Simulation summary

When an O atom (bonded to 2 In and 1 Zn; 2.82 Å from the defect) at interstitial H (charge -1; as H on metal; nearest metals Zn at 1.7 Å, In at 2.0 Å, Zn at 2.5 Å, In at 3.1 Å and In at 3.3 Å) in amorphous In-Zn oxide (In:Zn = 2:1) is calculated with LAK on r²SCAN geometries (remark: such values missed their lab check; a learned potential made the glass; usually not the lowest form at this charge; includes a lasting rearrangement of the glass), the C_Q (e²qQ/h) of ¹⁷O is 4.88 MHz.

When an O atom (bonded to 3 In and 1 Ga at 1.82 to 2.44 Å) in amorphous In-Ga-O with In:Ga = 3:1 (defect-free, quenched sample 8) is calculated with LAK on r²SCAN geometries (remark: such values missed their lab check; a learned potential made the glass), the C_Q (e²qQ/h) of ¹⁷O is 2.80 MHz.

When an O atom (bonded to 2 In and 1 Zn at 1.93 to 2.08 Å) in a-InGaZnO (In:Ga:Zn = 3:1:1) (defect-free, quenched sample 7) is calculated with LAK on r²SCAN geometries (remark: such values missed their lab check; a learned potential made the glass), the C_Q (e²qQ/h) of ¹⁷O is 4.20 MHz.

We ran HSE06 on r²SCAN geometries on an O atom (bonded to 3 In; 2.89 Å from the defect) at an O vacancy (charge +2; the missing O was bonded to 2 In and 1 Ga; nearest metals Ga at 2.1 Å, In at 2.3 Å, In at 2.4 Å, In at 3.4 Å and In at 3.6 Å) in amorphous In-Ga-O with In:Ga = 2:1 (remark: such values missed their lab check; a learned potential made the glass) and found that its C_Q (e²qQ/h) of ¹⁷O is 5.99 MHz.

When an O atom (bonded to 1 Ga and 2 Zn at 1.80 to 1.96 Å) in a-InGaZnO (In:Ga:Zn = 5:1:6) (defect-free, quenched sample 7) is calculated with LAK on r²SCAN geometries (remark: such values missed their lab check; a learned potential made the glass), the C_Q (e²qQ/h) of ¹⁷O is 2.34 MHz.

We ran HSE06 on r²SCAN geometries on an O atom (bonded to 1 In and 3 Zn; 3.34 Å from the defect) at an O vacancy (charge 0; the missing O was bonded to 1 Ga and 3 Zn; nearest metals Ga at 1.4 Å, Zn at 1.7 Å, Zn at 1.8 Å, Zn at 2.5 Å and Zn at 3.5 Å) in a-InGaZnO (In:Ga:Zn = 1:3:6) (remark: such values missed their lab check; a learned potential made the glass) and found that its C_Q (e²qQ/h) of ¹⁷O is 1.21 MHz.

We ran r²SCAN on an O atom (bonded to 2 In and 2 Zn; 2.68 Å from the defect) at an O vacancy holding one H (charge +1; as H on metal; the missing O was bonded to 1 In and 3 Zn; nearest metals Zn at 1.8 Å, In at 2.1 Å, Zn at 2.5 Å, Zn at 2.6 Å and Zn at 2.9 Å) in amorphous In-Zn-O with In:Zn = 1:3 (remark: such values missed their lab check; a learned potential made the glass) and found that its C_Q (e²qQ/h) of ¹⁷O is 3.97 MHz and its EFG tensor asymmetry is 0.48.

When an O atom (bonded to 3 In; 2.59 Å from the defect) at an O vacancy (charge +2; the missing O was bonded to 4 In; nearest metals In at 2.2 Å, In at 2.2 Å, In at 2.4 Å, In at 2.4 Å and In at 3.0 Å) in amorphous In-Zn-O with In:Zn = 5:1 is calculated with LAK on r²SCAN geometries (remark: such values missed their lab check; a learned potential made the glass), the C_Q (e²qQ/h) of ¹⁷O is 4.43 MHz.

We ran LAK on r²SCAN geometries on an O atom (neighbours Zn at 1.95 Å (which has 4 O), Zn at 1.98 Å (3 O), In at 2.08 Å (5 O), Zn at 2.23 Å (5 O); 2.74 Å from the defect) at an O vacancy with one H 4.2 Å away (charge -1; as H on metal; the missing O was bonded to 2 In, 1 Ga and 1 Zn; the metals nearest to the vacant site are In at 1.6 Å, In at 2.0 Å, Zn at 2.2 Å, Ga at 3.3 Å and Ga at 3.4 Å) in amorphous InGaZnO₄ (remark: such values missed their lab check; a learned potential made the glass; metals trap two of the electrons, and in HSE06 such forms are almost never as stable as charge +1) and found that its C_Q (e²qQ/h) of ¹⁷O is 2.17 MHz and its EFG tensor asymmetry is 0.53.

We ran LAK on r²SCAN geometries on an O atom (bonded to 2 Ga and 1 Zn; 2.92 Å from the defect) at an O vacancy (charge 0; the missing O was bonded to 2 Ga and 2 Zn; nearest metals Ga at 1.3 Å, Zn at 1.8 Å, Zn at 2.0 Å, Ga at 2.4 Å and Ga at 3.2 Å) in amorphous In-Ga-Zn oxide (In:Ga:Zn = 1:2:1) (remark: such values missed their lab check; a learned potential made the glass; includes a lasting rearrangement of the glass) and found that its C_Q (e²qQ/h) of ¹⁷O is 4.02 MHz.

When an O atom (bonded to 4 Zn at 1.94 to 2.03 Å) in amorphous In-Zn-O with In:Zn = 1:1 (defect-free, quenched sample 6) is calculated with LAK on r²SCAN geometries (remark: such values missed their lab check; a learned potential made the glass), the C_Q (e²qQ/h) of ¹⁷O is 2.66 MHz.

We ran r²SCAN on an O atom (bonded to 2 Ga and 1 Zn; 3.24 Å from the defect) at an O vacancy (charge 0; the missing O was bonded to 2 Ga and 2 Zn; nearest metals Zn at 1.6 Å, Zn at 1.6 Å, Ga at 1.9 Å, Ga at 2.5 Å and Ga at 3.5 Å) in amorphous Ga-Zn-O with Ga:Zn = 2:1 (remark: such values missed their lab check; a learned potential made the glass) and found that its C_Q (e²qQ/h) of ¹⁷O is 5.22 MHz and its EFG tensor asymmetry is 0.67.

We ran r²SCAN on an O atom (bonded to 3 Ga; 2.70 Å from the defect) at an O vacancy (charge +2; the missing O was bonded to 3 Ga; nearest metals Ga at 2.6 Å, Ga at 2.7 Å, Ga at 2.8 Å, Ga at 3.0 Å and Ga at 3.4 Å) in amorphous Ga-Zn-O with Ga:Zn = 5:1 (remark: such values missed their lab check; a learned potential made the glass) and found that its C_Q (e²qQ/h) of ¹⁷O is 4.80 MHz and its EFG tensor asymmetry is 0.35.

When an O atom (bonded to 1 In, 1 Ga and 2 Zn; 3.67 Å from the defect) at interstitial H (charge -1; as a hydroxyl; nearest metals Ga at 2.4 Å, Ga at 2.6 Å, Ga at 2.6 Å, Zn at 2.7 Å and Zn at 2.8 Å) in amorphous In-Ga-Zn oxide (In:Ga:Zn = 1:1:4) is calculated with LAK on r²SCAN geometries (remark: such values missed their lab check; a learned potential made the glass; it may ionize in a larger cell; metals trap two of the electrons, and in HSE06 such forms are almost never as stable as charge +1; includes a lasting rearrangement of the glass), the C_Q (e²qQ/h) of ¹⁷O is 1.70 MHz.

We ran r²SCAN on an O atom (bonded to 4 In; 3.78 Å from the defect) at interstitial H (charge -1; as a hydroxyl; nearest metals In at 2.5 Å, In at 2.6 Å, In at 2.7 Å, In at 2.9 Å and In at 3.0 Å) in amorphous In2O3 (remark: such values missed their lab check; a learned potential made the glass; it may ionize in a larger cell; metals trap two of the electrons, and in HSE06 such forms are almost never as stable as charge +1) and found that its C_Q (e²qQ/h) of ¹⁷O is 2.32 MHz and its EFG tensor asymmetry is 0.80.

We ran LAK on r²SCAN geometries on an O atom (bonded to 1 In, 1 Ga and 1 Zn at 1.89 to 2.10 Å) in a-InGaZnO (In:Ga:Zn = 2:1:3) (defect-free, quenched sample 5) (remark: such values missed their lab check; a learned potential made the glass) and found that its C_Q (e²qQ/h) of ¹⁷O is 4.91 MHz.